First-principles data

Crystal & Case & Theory & Remark & Typical distance from Si to the nearest Si [Å] & Typical distance from Si to the nearest Co [Å] & Typical distance from Co to the nearest Co [Å] \\
\hline
a-Co2Si & melt-quenched, begun with parallel moments & PBEsol & a learned potential made the glass & 2.65 & 2.23 & 2.39 \\